Computed values

We ran r²SCAN on Zr2Lu3N4 (space group P-3m1) and found that its phonon-limited basal-plane resistivity at 300 K is 50.25 μΩ·cm, its ρc (phonon-limited, 300 K) is 94.37 μΩ·cm, its electron-phonon mass enhancement parameter λ is 0.513 and its electron mean free path at 300 K is 3.677 nm.